DFT (PBE) predicts that the (11-20) facet of FeN2Ta in P-6m2 (d_slab = 7.4 Å) has an average nearest-neighbor distance of 2.037 Å, a distance between the top and bottom atomic planes of the slab of 5.837 Å and a minimum distance between any two atoms of 1.914 Å.